First-principles data

We ran DFT-r2SCAN on the (10-10) surface of Sc3Ru2NiSn3 (P-62m) (19.2 Å film) and found that its surface energy γ is 1.63 J m-2.
We ran DFT-HSE06 on a (110)-oriented surface of ZrHf$_2$C$_3$ (I4/mmm) (6.9 Å thick film) (remark: doubtful: it includes the strain energy of another functional's geometry) and found that its surface energy γ is 1.83 J m-2.